Computed values

| formula | space group | case | method | result |
|---|---|---|---|---|
| LiAu(OH)2 | Pccm | - | optB86b-vdW | formation energy -1.04 eV/atom |
| layered lithium cobalt dioxide | R-3m | element: Li | PBEsol+U+V (each end's U and V by linear response) | mean voltage for removing all the Li, by PBEsol+U+V 4.41 V |